First-principles data

| Formula | Case | Theory | Remark | Result |
|---|---|---|---|---|
| a free-standing (101) film of 6 cation layers cut from tetragonal (P42/nmc) ZrO2 | indexed on a 3.6 × 3.6 × 5.2 Å cell, bare, doped with 2 In for Zr and 1 O vacancy per 45 Å² cell, dopants in the outermost cation layer | one-shot HSE06 on r2SCAN+rVV10 orbitals and geometries | not checked against measurements | solution energy (taking up bixbyite In2O3 and giving off monoclinic ZrO2) 0.030 eV per In |
| free-standing HfO2 slab (parent phase: monoclinic P21/c, orientation: (-111), cation layers: 6) | clean film with 2 In on the Hf sublattice and 1 O vacancy per cell (A = 44 Å²), In in the second-outermost cation layer | PBEsol on r2SCAN+rVV10 geometries | not checked against measurements; includes a move of the O vacancy to the surface | solution energy (taking up bixbyite In2O3 and giving off monoclinic HfO2) 0.761 eV per In; change on doping in the vacuum-level step (face near the dopants minus far face) -0.76 eV |
| a free-standing (101) film of 6 cation layers cut from anatase (I41/amd) TiO2 | 2×1 cell, bare, doped with 2 In for Ti and 1 O vacancy per 39 Å² cell, dopants in the second cation layer | r2SCAN+rVV10 | not checked against measurements | solution energy (taking up bixbyite In2O3 and giving off rutile TiO2) 1.429 eV per In; change on doping in the vacuum-level step (face near the dopants minus far face) -0.49 eV |
| a free-standing (0001) film of 7 cation layers cut from α (corundum, R-3c) Al2O3 | indexed on a 4.8 × 4.8 × 13.0 Å cell, 2×2 cell, bare, doped with 1 In for Al per 78 Å² cell, dopants in the middle layers | LDA on r2SCAN+rVV10 geometries | not checked against measurements | solution energy (taking up bixbyite In2O3 and giving off corundum) 1.220 eV per In; magnitude of the change on doping in the vacuum-level step 0.19 eV |